Simulation summary

At the ωB97M-V/SMD//B3LYP-D4 level, acidic Ge–N hydrolysis of Ge(OH)3-NHGe(OH)3 (oxidized Ge nitride surface cluster) with H3O⁺(aq) (3 further explicit waters, etchant at 1 mol/L, associative path) (remark: this method missed its lab check) shows a G(reactant complex) − G(separated reactants) at 25 °C of 17.9 kJ/mol, a free energy of the Ge–O bond-forming transition state TS1 relative to the isolated reactants at 25 °C of 26.7 kJ/mol, a G(adduct intermediate) − G(separated reactants) at 25 °C of 12.9 kJ/mol, a ΔG(TS2, Ge–N cleavage + H transfer) vs. separated reactants at 25 °C of 39.0 kJ/mol and a G_rel of the product complex (25 °C, reference: infinitely separated reactants) of -19.4 kJ/mol.
At the optB88-vdW//rev-vdW-DF2 level, MoN(CO)(ads) on β-Mo2N(001) (Mo/N-term.) (remark: the same calculation in rev-vdW-DF2 missed its lab check) shows a formation energy (reference states: Mo(s), CH4(g), H2O(g), NH3(g), H2(g)) of 1.84 eV.
According to HSE06-D3(BJ)//r2SCAN+rVV10, the reaction [C6H4N3]* + Mo(CO)6 → [C6H4N3]Mo(CO)5* + CO at a full inhibitor layer of benzotriazole (bound by benzotriazole + NH2* → C6H4N3* + NH3; 3.4 per nm²), less one molecule per cell, on amorphous Si3N4 with 4.3 NH2 and 4.3 NH per nm² (1.16 nm² cell) (remark: not checked against measurements; its edge-sharing tetrahedra may be unusually reactive; one patch of a glass that a learned potential made; the slab has a lower form) has a reaction energy from the separated reactants to the adsorbed products of 0.32 eV.
According to ωB97M-V//ωB97X-D3(BJ), gaseous Nb(NtBu)F2⁺ (cation of: (tert-butylimido)difluoroniobium) has a ground-state 2S + 1 value of 1.
At the r2SCAN+rVV10 level, tetragonal (P42/nmc) Hf0.5Zr0.5O2 with Sn on 12.5% of the cation sites (stress-free, one quasi-random Hf14Zr14Sn4O64 cell) (remark: this method missed its lab check) shows a relative energy with respect to the ferroelectric Pca2_1 phase of 44.1 meV per formula unit.
According to PBEsol on HSE06 geometries, Al on Hf's site in HfZrO4 (space group Pc) (polar orthorhombic phase, Hf and Zr in alternate (001) planes, charge +1, spin 1, about C1 symmetry, nucleus: Al with 5 O at 1.84 to 1.94 Å, part of the defect, 1.94 Å from the atom with the most spin) (remark: a lower, rearranged state exists) has an aluminum-27 nuclear quadrupole coupling eQV_zz/h of 4.95 MHz and a Voronoi atomic spin population ρ of -0.008 electrons.
At the r2SCAN+rVV10 level, polar orthorhombic (Pca21) ZrO2 with Al on 6.25% of the cation sites and compensating vacancies on 1.56% of the O sites ((001) film at +1% biaxial strain, one quasi-random Zr30Al2O63 cell, single domain, axis 1 the long one and 3 along the polarization as counted from fluorite) (remark: not checked against measurements) shows a d33,eff of a clamped film along the film normal of -3.84 pm/V.
According to a collision-limit estimate on r2SCAN-D4//PBE0-D3(BJ), the gas-phase reaction BiMe2(SH) → BiMe2 + SH (remark: not checked against measurements) has a log₁₀ of the upper-bound high-pressure-limit rate coefficient in s⁻¹ at 200 °C of -9.7, a log₁₀ of the upper-bound high-pressure-limit rate coefficient in s⁻¹ at 300 °C of -5.0 and a log₁₀ of the upper-bound high-pressure-limit rate coefficient in s⁻¹ at 400 °C of -1.7.